{"compound": "Pd₃Au₇", "space_group": "C2/m", "system": "(001) facet, slab: large", "method": "the study of adsorption in BEEF-vdW (on RPBE's structures)", "BEEF-vdW error estimate for E_ads(O) [eV]": 0.25, "Bayesian error estimate for the OOH adsorption energy (BEEF-vdW) [eV]": 0.34, "σ_BEEF-vdW(ΔE_ads(O) − ΔE_ads(OOH)) [eV]": 0.23}
{"compound": "Y₂Mg₂Si₂Te", "space_group": "R3m", "system": "(0001) facet", "method": "r2SCAN+rVV10", "γ_surf [J/m^2]": 0.58}
{"compound": "Ti₇N₈", "space_group": "Fm3̄m", "method": "r2SCAN", "E_f [eV per atom]": -1.84}
{"compound": "La₂Si₃", "space_group": "Imm2", "system": "(114) facet", "method": "r2SCAN", "γ_surf [J/m^2]": 0.83}